GaAs (gallium arsenide) (No. 216), Be_Ga at the perfect screw dislocation, Burgers vector 1/2⟨110⟩, line along ⟨110⟩, core structure: glide set, reconstructed with a double period, one defect per 16.0 Å of line / DFT-r2SCAN (remark: this method missed its lab check in Si) / defect–dislocation binding energy at E$_F$ = E$_V$ + 0.14 eV, positive for attraction 0.45 eV / defect–dislocation binding energy at E$_F$ = E$_V$ + 0.79 eV, positive for attraction 0.08 eV
the aqueous cleavage of the Si-Ge bond of Si(GeH3)(OH)2-GeH3 (a cluster model of SiGe) by F⁻, no further explicit waters, etchant at 1 mol/L, associative path / LC-ωPBE-D3(BJ)/SMD//B3LYP-D4 (remark: this method missed its lab check; with so few waters the separated reactants lie too high, so the etchant seems too reactive) / Gibbs free energy of the reactant complex relative to the separated reactants at 25 °C -35.7 kJ mol⁻¹ / first transition-state free energy referenced to the reactants at infinite separation (silicon–fluorine bond formation, 25 °C) -11.1 kJ mol⁻¹ / relative free energy ΔG of the adduct IM1 at 25 °C (separated reactants taken as zero) -42.0 kJ mol⁻¹ / Gibbs free energy of the second intermediate (bond cleaved, new group on the central atom) relative to the separated reactants at 25 °C -47.1 kJ mol⁻¹ / G(TS3, H transfer) − G(isolated reactants) at 25 °C -36.7 kJ mol⁻¹ / ΔG of the product complex vs. separated reactants (25 °C) -111.3 kJ mol⁻¹
amorphous InGaZnO4 (cooled at 270 K/ps), O atom (neighbours Ga at 1.90 Å (which has 5 O), Ga at 2.04 Å (5 O), In at 2.12 Å (6 O), In at 2.30 Å (6 O)), defect-free, quenched sample 7, 1 eV broadening, energy scale calibrated to ZnO's measured peak / LAK with a full core hole on r²SCAN geometries (remark: such values missed their lab check; a learned potential made the glass) / O K-edge absorption onset at a cross section of 0.25 Mb 532.27 eV / absorption-weighted mean photon energy ⟨E⟩ at the O K edge from 528 to 548 eV 538.90 eV / 1st peak energy in O K-XANES (of 2 peaks) 534.2 eV / O K-edge XAS peak position (peak 2 of 2) 540.9 eV
gaseous TeCl(NHtBu), name: (tert-butylamido)chlorotellurium / ωB97M-V//ωB97X-D3(BJ) (remark: not checked against measurements; the ion is at best metastable) / IE_ad 7.83 eV